Calculated properties

* Li2NbO2F (P63/mmc): r²SCAN calculated least direct gap 2.08 eV
* lithium beryllium phosphate (I-4): HSE06 calculated least direct gap 9.02 eV, density 2.68 g/cm³, energy above competing phases 12 meV/atom
* NaCl-type barium monotelluride: r2SCAN+rVV10 calculated least direct gap 2.27 eV
* MnTcO3 (R3c): HSE06 calculated least direct gap 2.66 eV, density 6.09 g/cm³
* pyrochlore lutetium dititanate: HSE06 calculated least direct gap 4.47 eV, density 7.42 g/cm³, energy above competing phases 21 meV/atom [expt.: density 7290 kg/m³]
* YRhTe (F-43m): HSE06 calculated least direct gap 0.89 eV
* Y4Mg2Se3S5 (Cm): r²SCAN calculated least direct gap 1.94 eV
* FeAlO2(OH)2 (Fdd2): HSE06 calculated least direct gap 3.66 eV
* Rb2CdF4 (I4/mmm): r²SCAN calculated least direct gap 5.66 eV
* brookite TiO2 (Pbca): r²SCAN calculated least direct gap 2.74 eV [expt.: band gap 3.0 eV (brookite)]
* Si3(NH3)Cl11N (R3): r2SCAN+D4 calculated least direct gap 3.69 eV
* Rb2LiLaBr6 (Fm-3m): HSE06 calculated least direct gap 5.29 eV